Ca16Mg12Pd (space group Cm) by DFT (r2SCAN) -> plasma frequency 2.09 eV, rms Fermi velocity 2.68 ×10⁵ m/s, resistivity times mean free path 32.2 ×10⁻¹⁶ Ω m², lowest plasma frequency 2.06 eV, highest plasma frequency 2.15 eV, resistivity times mean free path along best axis 30.2 ×10⁻¹⁶ Ω m²
RhGa2 (space group Cmcm) by DFT (r2SCAN) -> states at the Fermi level 0.31 per eV per atom
SrTa2O3(PO4)2 (space group R-3m) by DFT (r2SCAN) -> distance to the next valence band 0.00 eV
Li2SrNpSe4 (space group P2/m) by DFT (r2SCAN) -> sizes of spin moments (with spin-orbit coupling, Np) 2.91 μB
WNi4Ir (space group F-43m) by DFT (r2SCAN) -> interband ε2 (0.5 eV) 106, interband ε2 (0.75 eV) 81, interband ε2 (1 eV) 57, interband ε2 (1.25 eV) 54, interband ε2 (1.5 eV) 58, interband ε2 (2 eV) 40
Cs2RbPuCl6 (space group P21/c) by r2SCAN+rVV10 -> distance to the next valence band of its spin 0.00 eV, distance to the valence top of the other spin 2.71 eV
Cu2CdGeTe2Se2 (space group Fmm2) by r2SCAN+rVV10 -> mean Bader basin volume (Cu) 16.1 Å³, mean Bader basin volume (Cd) 22.6 Å³, mean Bader basin volume (Ge) 18.8 Å³, mean Bader basin volume (Te) 35.6 Å³, mean Bader basin volume (Se) 29.2 Å³
C10H10N4O2 (space group C2/c) by r2SCAN+rVV10 -> mean Bader charge (C) 0.64 e, mean Bader charge (H) 0.11 e, mean Bader charge (O) -1.21 e, mean Bader charge (N) -1.27 e